Simulation summary

Mg4NbPd5 (101) surface (P4/mmm, tetragonal), t_film = 8.7 Å | r²SCAN | work function φ: 3.80 eV
Au7Cu2 (P-31m), Zn substituting for Au (next to 6 Au and 6 Cu), 1 in 21 | GGA-PBEsol | DOS within ~0.4 eV of EF: 0.298 states/eV per atom